Simulation summary

4H-silicon carbide in P63mc, P(Si)-V(C), on the hexagonal site of Si and the quasi-cubic site of C, net spin 1 μB at charge 0 and 0 μB at charge -1 / HSE06 + one-dimensional multiphonon theory (remark: such values missed their lab check badly, and real capture can be far faster) / electron capture cross-section σn at 300 K via direct multiphonon emission, defect charge q = 0 before capture 3.8e-15 cm² / electron capture cross-section σn at 150 K via direct multiphonon emission, defect charge q = 0 before capture 4.6e-15 cm² / electron capture cross-section σn at 450 K via direct multiphonon emission, defect charge q = 0 before capture 3.5e-15 cm² / direct multiphonon electron capture coefficient at 300 K for the defect in charge state 0 7.5e-08 cm³/s / local Arrhenius activation energy of the electron-capture cross-section σn at about 300 K, trap charge 0 before capture -0.01 eV
alpha-alumina, La(Al), net spin 1 μB at charge +1 and 0 μB at charge 0 / r²SCAN + one-dimensional multiphonon theory with HSE06 coupling (remark: from an extrapolated curve; near or past the s-wave limit, so it only shows fast capture; such values missed their lab check badly, and real capture can be far faster) / hole capture cross section by direct multiphonon emission at 300 K for the defect in charge state 0 6.7e-15 cm²
InGaZnO4 in P2/m, Hf on In's site next to interstitial O, with its cations ordered, on the In site with 6 O neighbours at a mean 2.19 Å, net spin 1 μB at charge +2 and 0 μB at charge +1 / DD-r²SCAN + one-dimensional multiphonon theory with HSE06 coupling (remark: such values missed their lab check badly, and real capture can be far faster) / hole capture cross section by direct multiphonon emission at 300 K for the defect in charge state +1 4.7e-19 cm²
monoclinic ZrO2 in P21/c, Sr on Zr's site, net spin 0 μB at charge 0 and 1 μB at charge -1, in a metastable form at charge 0 / HSE06 + one-dimensional multiphonon theory (remark: one charge is never the lowest (negative U); the carrier changes its orbital on the way; the host also self-traps holes; other routes probably dominate; such values missed their lab check badly, and real capture can be far faster) / hole capture cross section by direct multiphonon emission at 300 K for the defect in charge state -1 3.5e-18 cm² / hole capture cross section by direct multiphonon emission at 150 K for the defect in charge state -1 1e-19 cm² / hole capture cross section by direct multiphonon emission at 450 K for the defect in charge state -1 2.1e-17 cm² / hole trapping coefficient at 300 K via direct multiphonon emission, trap charge state -1 prior to capture 2.2e-11 cm³/s / Ea of the hole-capture cross-section σp(T) around 300 K (initial charge state q = -1) 0.13 eV
beta-silicon nitride, Al(Si)-O(N), on the N site with 3 Si neighbours at a mean 1.73 Å, net spin 1 μB at charge -1 and 0 μB at charge -2 / r²SCAN + one-dimensional multiphonon theory with HSE06 coupling (remark: one charge is never the lowest (negative U); the pair isn't bound at some charges; from an extrapolated curve; other routes probably dominate; such values missed their lab check badly, and real capture can be far faster) / hole capture cross section by direct multiphonon emission at 300 K for the defect in charge state -2 1.3e-22 cm²
β-gallium oxide, Re(Ga), on the Ga site with 6 O neighbours at a mean 2.00 Å, net spin 2 μB at charge +2 and 3 μB at charge +1 / r²SCAN + one-dimensional multiphonon theory with HSE06 coupling (remark: from an extrapolated curve; other routes probably dominate; such values missed their lab check badly, and real capture can be far faster) / electron capture cross-section σn at 300 K via direct multiphonon emission, defect charge q = +2 before capture 6.6e-18 cm²
hexagonal gallium nitride, Mg(Ga)-V(Ga), net spin 0 μB at charge 0 and 1 μB at charge -1, in a metastable form at charge -1 / HISS + one-dimensional multiphonon theory with HSE06 coupling (remark: from an extrapolated curve; other routes probably dominate; such values missed their lab check badly, and real capture can be far faster) / hole capture cross section by direct multiphonon emission at 300 K for the defect in charge state -1 1e-18 cm²
wurtzite aluminum nitride, Cl(N), net spin 0 μB at charge 0 and 1 μB at charge -1 / HISS + one-dimensional multiphonon theory with HSE06 coupling (remark: such values missed their lab check badly, and real capture can be far faster) / electron capture cross-section σn at 300 K via direct multiphonon emission, defect charge q = 0 before capture 2.8e-18 cm²
diamond cubic Si in Fd-3m, In on Si's site next to Se on Si's site, net spin 0 μB at charge +1 and 1 μB at charge 0 / HISS + one-dimensional multiphonon theory with HSE06 coupling (remark: from an extrapolated curve; other routes probably dominate; such values missed their lab check badly, and real capture can be far faster) / electron capture cross-section σn at 300 K via direct multiphonon emission, defect charge q = +1 before capture 3.7e-15 cm²
ZB gallium arsenide, S(As)-V(As), net spin 0 μB at charge 0 and 1 μB at charge -1 / HSE06 + one-dimensional multiphonon theory (remark: the same atoms are lower as another defect; it has rearranged away from the named sites; one vibration describes it poorly; depends on where the coupling is taken; such values missed their lab check badly, and real capture can be far faster) / electron capture cross-section σn at 300 K via direct multiphonon emission, defect charge q = 0 before capture 6.9e-21 cm² / electron capture cross-section σn at 150 K via direct multiphonon emission, defect charge q = 0 before capture 3.3e-22 cm² / electron capture cross-section σn at 450 K via direct multiphonon emission, defect charge q = 0 before capture 1.6e-20 cm² / direct multiphonon electron capture coefficient at 300 K for the defect in charge state 0 3.3e-13 cm³/s / local Arrhenius activation energy of the electron-capture cross-section σn at about 300 K, trap charge 0 before capture 0.07 eV
monoclinic hafnium oxide, Si(Hf)-V(O), on the O site with 3 Hf neighbours at a mean 2.08 Å, net spin 1 μB at charge +1 and 0 μB at charge 0, in a metastable form at charge +1 / HSE06 + one-dimensional multiphonon theory (remark: one charge is never the lowest (negative U); the host also self-traps holes; depends on where the coupling is taken; such values missed their lab check badly, and real capture can be far faster) / hole capture cross section by direct multiphonon emission at 300 K for the defect in charge state 0 4.2e-23 cm² / hole capture cross section by direct multiphonon emission at 150 K for the defect in charge state 0 3.3e-24 cm² / hole capture cross section by direct multiphonon emission at 450 K for the defect in charge state 0 5.5e-22 cm² / hole trapping coefficient at 300 K via direct multiphonon emission, trap charge state 0 prior to capture 2.8e-16 cm³/s / Ea of the hole-capture cross-section σp(T) around 300 K (initial charge state q = 0) 0.14 eV